Calculated properties

Within r2SCAN+D3(BJ), GaIn2AlSe2S2 (Cm, #8) is found to have an In–neighbour distance averaged over the 4 closest atoms of 2.654 Å and an Al–neighbour distance averaged over the 4 closest atoms of 2.429 Å.

InPd2RuMg3Ge2 (Amm2, #38) was studied in r2SCAN meta-GGA, where its In–neighbour distance averaged over the 4 closest atoms equals 2.754 Å.